First-principles data

r2SCAN+rVV10 gives a sheet of SnPtSe4 (space group P2/m) (2 layers) a cleavage energy Ecl of 0.33 J/m^2.
LDA (VWN) predicts that a 2D form of ScSbSTe2 (space group R3m) (1 layer) (remark: doubtful: it includes the strain energy of another functional's geometry) has a cleavage energy Ecl of 0.47 J/m^2.
PBE+D3(BJ) predicts that a 2D form of NbSTe (space group R3m) (2 layers) has a cleavage energy Ecl of 0.64 J/m^2.
optB88-vdW predicts that a 2D form of alpha-tin monoxide (space group P4/nmm) (2 layers) has a cleavage energy Ecl of 0.47 J/m^2.
PET-MAD-S 1.6+D3(BJ) (machine-learned potential) predicts that a 2D form of TlGaS2 (thallium gallium disulfide) (space group P3m1) (1 layer) has a cleavage energy Ecl of 0.35 J/m^2.
PET-OMAD-S+D3(BJ) (machine-learned potential) predicts that a 2D form of Mo3S5Se (space group Cm) (1 layer) has a cleavage energy Ecl of 0.88 J/m^2.
vdW-DF gives a sheet of W2S3Se (space group Pm) (1 layer) a cleavage energy Ecl of 0.31 J/m^2.
MACE-MPA-0+D3(BJ) (machine-learned potential) gives a 2D form of LiBiCl2Br2 (space group Cmmm) (2 layers) a cleavage energy Ecl of 0.20 J/m^2.
PBE+D3(BJ) gives a 2D form of indium aluminum gallium selenide InAl2GaSe6 (space group Cm) (2 layers) a cleavage energy Ecl of 0.45 J/m^2.
rev-vdW-DF2 predicts that a 2D form of copper tin oxide CuSn3O4 (space group I4mm) (2 layers) has a cleavage energy Ecl of 0.33 J/m^2.
r2SCAN+D3(BJ) gives a sheet of Bi3SbTe6 (space group Cm) (2 layers) a cleavage energy Ecl of 0.31 J/m^2.
PBE+D3(BJ) gives a 2D form of BO2N (space group Pmm2) (3 layers) a cleavage energy Ecl of 0.26 J/m^2.